Nowotny–Juza LiZnAs
functional: r²SCAN
shear modulus G: 47 GPa
Young's modulus E: 112 GPa

Cu2BeSnTe4 [I-4, tetragonal]
functional: AMSET without the carriers' screening of phonons (r²SCAN's bands fitted to HSE06's, with spin-orbit coupling)
S (AMSET, n_e = 10¹⁹ cm⁻³, T = 600 K): -323 μV/K
1/τ_POP (electrons, pure crystal, 600 K): 20.5 per ps
relative contribution of polar optical phonons to electron scattering in the pure crystal at 600 K: 81 %
electron conductivity σ_n at 600 K (10¹⁹ electrons/cm³, AMSET): 213 S/cm